DFT results

| Crystal | Space group | Method | Result |
|---|---|---|---|
| YTaIr | Imma | DFT (r2SCAN) | bulk modulus 169 GPa |
| AlCo2ScC | Cmcm, No. 63 | DFT (r2SCAN) | field gradient Vzz (Sc) -0.65 ×10²¹ V/m²; field gradient's asymmetry (Sc) 0.20; quadrupole coupling size (Sc) 3.47 MHz; highest NQR line (Sc) 0.741 MHz; field gradient Vzz (Co) 5.00 ×10²¹ V/m²; field gradient's asymmetry (Co) 0.84 |
| RuTlBrCl6 | P1, No. 1 | r2SCAN+rVV10 | field gradient Vzz (Tl) 4.84 ×10²¹ V/m²; field gradient's asymmetry (Tl) 0.52; field gradient Vzz (Ru) 13.0 ×10²¹ V/m²; field gradient's asymmetry (Ru) 0.21; quadrupole coupling size (Ru) 145 MHz; highest NQR line (Ru) 43.1 MHz |
| ZrCoSi | Pnma | DFT (r2SCAN) | elastic constant (C11) 303 GPa; elastic constant (C12) 82.5 GPa; elastic constant (C13) 117 GPa; elastic constant (C22) 241 GPa; elastic constant (C23) 144 GPa; elastic constant (C33) 265 GPa |
| AgCu3La2As4 | P-4m2, No. 115 | DFT (r2SCAN) | shear modulus 32.9 GPa; Young's modulus 88.2 GPa; Poisson ratio 0.34; density 7.54 g/cm³; hydrostatic bulk modulus 92.9 GPa; universal anisotropy index 0.51 |
| Al4Ni2LaCa | Amm2, No. 38 | DFT (r2SCAN) | quadrupole coupling size (La) 64.0 MHz; highest NQR line (La) 12.6 MHz |
| InYSeS | P-6m2, No. 187 | r2SCAN+rVV10 | quadrupole coupling size (S) 1.46 MHz; highest NQR line (S) 0.729 MHz |
| VNi2AgSe4 | P-42m, No. 111 | DFT (r2SCAN) | plasma frequency 1.16 eV; rms Fermi velocity 1.66 ×10⁵ m/s; resistivity times mean free path 68.2 ×10⁻¹⁶ Ω m²; lowest plasma frequency 0.12 eV; highest plasma frequency 1.42 eV; resistivity times mean free path along best axis 45.7 ×10⁻¹⁶ Ω m² |
| Ni3Ba2O8 | C2/m, No. 12 | r2SCAN+U | elastic constant (C11) 185 GPa; elastic constant (C12) 68.7 GPa; elastic constant (C13) 107 GPa; elastic constant (C22) 183 GPa; elastic constant (C23) 88.4 GPa; elastic constant (C33) 200 GPa |
| ordered USe1.5S0.5 | C2/m, No. 12 | r2SCAN+rVV10 shifted to the HSE06 gap | refractive index at 589 nm (at 21° from c) 2.86; refractive index at 589 nm (at 47° from a) 4.39; refractive index at 589 nm (along b) 3.99 |
| LaAgKCl5 | C2/c, No. 15 | r2SCAN+rVV10 | formation energy -2.08 eV/atom |
| Zn3NaRbO4 | Cm, No. 8 | DFT (r2SCAN) | mean electron effective mass 0.30 m_e |
| Sc4Ru3Ge | R-3m | DFT (r2SCAN) | colour CIELAB (L*) 72; colour CIELAB (a*) 3; colour CIELAB (b*) 0.00; colour CIELAB (C*) 3 |
| CoFe2V | P4/mmm, No. 123 | DFT (r2SCAN) | mean interband ε2 from 800 to 2500 nm 29 |
| Zn4HfMg3 | I4/mmm, No. 139 | DFT (r2SCAN) | reflectance (450 nm) 57 %; reflectance (550 nm) 60 %; reflectance (633 nm) 62 %; reflectance (650 nm) 63 % |
| NiRhPt2 | I4/mmm | DFT (r2SCAN) | states at the Fermi level per eV per atom of its element (Ni 3d) 1.37; states at the Fermi level per eV per atom of its element (Rh 4d) 1.16; states at the Fermi level per eV per atom of its element (Pt 5d) 0.89 |
| C18H32O22Y2 | P-1, No. 2 | r2SCAN+rVV10 | electrons per atom (filled shells, O 2p) 4.8; band centre from the valence band top (filled shells, O 2p) -3.46 eV |
| Sn2In3NiY3 | P-62m, No. 189 | DFT (r2SCAN) | states at the Fermi level 0.46 per eV per atom |
| IrRhAsO6 | P-31c, No. 163 | DFT (r2SCAN) | field gradient Vzz (O) -13.8 ×10²¹ V/m²; field gradient's asymmetry (O) 0.35; quadrupole coupling size (O) 8.54 MHz; highest NQR line (O) 2.50 MHz |
| PtZrP | P-6m2, No. 187 | DFT (r2SCAN) | plasma frequency 4.50 eV; rms Fermi velocity 4.75 ×10⁵ m/s; resistivity times mean free path 12.7 ×10⁻¹⁶ Ω m²; lowest plasma frequency 3.97 eV; highest plasma frequency 5.42 eV; resistivity times mean free path along best axis 8.58 ×10⁻¹⁶ Ω m² |
| SnIn5Ca2 | Pbam, No. 55 | DFT (r2SCAN) | interband ε2 (3 eV) 5.1; interband ε2 (5 eV) 5.0 |
| ZnRuNiTa | I-4m2, No. 119 | DFT (r2SCAN) | plasma frequency 4.55 eV; rms Fermi velocity 5.87 ×10⁵ m/s; resistivity times mean free path 14.2 ×10⁻¹⁶ Ω m²; lowest plasma frequency 1.95 eV; highest plasma frequency 7.39 eV; resistivity times mean free path along best axis 5.48 ×10⁻¹⁶ Ω m² |
| AgCeAsO | P4/nmm, No. 129 | DFT (r2SCAN) | resistivity times mean free path along worst axis 353 ×10⁻¹⁶ Ω m² |
| IrMgBa2 | R3m, No. 160 | r2SCAN+rVV10 | mean Bader charge (Ba) 0.81 e; mean Bader charge (Mg) 1.19 e; mean Bader charge (Ir) -2.81 e |